vdW-DF2 predicts that Ga substituting for Si (site 7 of 7) in GeSi13 (Cm) (1 in 65) (remark: doubtful: it includes the strain energy of another functional's geometry) has a substitution energy E_sub of 0.50 eV.
r2SCAN predicts that a (101̄0)-oriented Ge1 Sb2 Zr6 surface (P6̄2m) (6.5 Å film) has a surface energy of 1.57 J/m2.
LDA predicts that a thin (101̄0)-oriented layer of Cr1 Ir5 (about 12 Å thick ({11-20} on the underlying hexagonal axes)) has an average DOS within approximately ±0.2 eV of the Fermi level of 1.258 states/eV per atom.
PBEsol+DMFT gives tin on the iron site (SnFe) (next to 4 Fe and 4 Ge) in D03 Fe₃Ge (1 in 24) a largest paramagnetic-state d-shell local moment at long times of 2.428 μB and a largest instantaneous d-shell magnetic moment of 2.661 μB.
HSE06 predicts that P substituting for Sb (site 1 of 7) in In7GaAsSb7 (Cm) (1 in 21) has a calculated E_LUMO − E_HOMO of 0.088 eV.
r2SCAN gives the (10-10) surface of CoIn (P6/mmm) (10.4 Å film) an average DOS within approximately ±0.2 eV of the Fermi level of 0.436 states/eV per atom and a highest spin magnetic moment among all atomic sites of 1.865 μB.
LDA gives a thin (110)-oriented layer of niobium(II) oxide (NbO) (about 10 Å thick, with Sb for the outermost Nb) a work function φ of 4.36 eV.
r2SCAN gives neutral antisite rhodium on the manganese sublattice (RhMn) in Hf2 Mn1 Rh1 (P4/mmm) (32-atom cell, from the pure elements) a ΔEf of -1.30 eV.
TPSSh gives Ba1 Cr1 O6 Se1 (C2) a calculated largest energy gap near the Fermi level of 1.696 eV, a calculated E_LUMO − E_HOMO of 1.696 eV and a highest spin magnetic moment among all atomic sites of 1.934 μB.
HSE06 gives tin on the aluminum site (SnAl) (site 2 of 2) in Al2 B3 N6 Sc1 (Cm) (1 in 6) a calculated largest energy gap near the Fermi level of 2.592 eV, a calculated E_LUMO − E_HOMO of 1.135 eV, a net spin magnetic moment per cell of 1 μB and a highest spin magnetic moment among all atomic sites of 0.248 μB.
PBEsol gives a thin (110)-oriented layer of ordered Ba₀.₇₅Ca₀.₂₅ (about 14 Å thick, with La for the outermost Ba) a work function φ of 2.84 eV.
PBEsol predicts that a (010)-oriented Fe1 Ir4 Rh3 surface (C2/m) (5.4 Å film) has a work function φ of 4.96 eV.
MACE-MPA-0 (machine-learned potential) gives Cl5 Cs4 Tl1 (I4) a bulk modulus B0 of 12 GPa.
HISS gives a neutral iridium-site vacancy (VIr) (4-fold site) in Ag1 Ga4 Ir3 Sr2 (P4̄m2) (30-atom cell) an average DOS within approximately ±0.4 eV of the Fermi level of 0.387 states/eV per atom.
r2SCAN gives a thin (001)-oriented layer of Ag1 In1 Sr3 (about 11 Å thick ({110} on the underlying tetragonal axes)) a work function φ of 2.92 eV.
rVV10 predicts that Hf1 Nb1 S2 Te2 (P2/m) has a bulk modulus B0 of 36 GPa.